DFT results

| Formula | Space group | System | Method | Remark | Birefringence (extraordinary less ordinary index) | measured |
|---|---|---|---|---|---|---|
| SrTiO3 | P4mm | - | PBEsol | doubtful | -0.032 | SrTiO3 (phase not stated): size of the birefringence 0.0024 (single crystal, fully 18O-substituted, approximate low-temperature maximum, under 1.40 kV/cm along [110], rotating analyzer) |
| indium monophosphide | - | - | PBEsol | - | 0.000 | - |
| zinc-blende CdTe | F-43m | on the lattice of HgTe | PBEsol | - | 0.000 | - |
| Ba2ZrTiO6 | P4mm | +3% biaxial strain in the (001) plane | PBEsol | doubtful | -0.065 | - |
| CdI2-type MgBr2 | P-3m1 | +0.5% biaxial strain in the (0001) plane | PBE+D3(BJ) | doubtful | -0.093 | - |
| gallium monoarsenide | - | on the lattice of GaP | PW91 | - | 0.000 | - |
| K2TaVO6 | Fm-3m | - | PBEsol | - | 0.000 | - |
| tetragonal perovskite lead(II) titanate | - | - | PBE | doubtful | -0.067 | - |